Calculated properties

compound, symmetry, system, functional, remark, calculated widest gap near the Fermi level [eV], calculated gap between filled and empty levels [eV]
Cd5Hg2S6Se, Imm2, "neutral Cd vacancy (site 3 of 5), 28-atom cell", PBEsol, "doubtful: the moment doesn't fit the electron count, so bands are partly filled on this k-mesh", 0.411, 0.000
monoclinic Ca4PAsBr2, "P2/m, monoclinic", "neutral v_Ca defect (next to 1 As, 3 Br and 2 P), simulation box of 32 atoms", GW (G0W0@r2SCAN), -, 1.624, 1.016